Simulation summary

CHNC adsorbed on Ni(111) | rev-vdW-DF2 | shortest bond from adsorbate C to surface Ni: 1.85 Å | shortest bond from adsorbate N to surface Ni: 2.13 Å | longest C-N bond length within the adsorbate: 1.39 Å | C-H bond length within the adsorbate: 1.10 Å